Calculated properties

cubic AlIn3As4 (space group P-43m, cubic), nickel dopant on an aluminum site (Ni_Al), atomically ordered alloy
functional: DD-RSH-CAM
Ni–As nearest-neighbour bond length for charge 0: 2.48 Å
displacement of Ni from the lattice site in charge state 0: 0.09 Å
Ni–As nearest-neighbour bond length for charge -1: 2.48 Å
displacement of Ni from the lattice site in charge state -1: 0.11 Å

cubic BAs (space group F-43m), Ni on B's site
functional: DD-RSH-CAM
Ni–As nearest-neighbour bond length for charge +1: 2.26 Å
displacement of Ni from the lattice site in charge state +1: 0.14 Å
Ni–As nearest-neighbour bond length for charge 0: 2.23 Å
displacement of Ni from the lattice site in charge state 0: 0.17 Å
Ni–As nearest-neighbour bond length for charge -1: 2.23 Å
displacement of Ni from the lattice site in charge state -1: 0.16 Å

zinc-blende InAs (space group F-43m), Ni on In's site
functional: r2SCAN+rVV10
Ni–As nearest-neighbour bond length for charge -1: 2.37 Å
displacement of Ni from the lattice site in charge state -1: 0.07 Å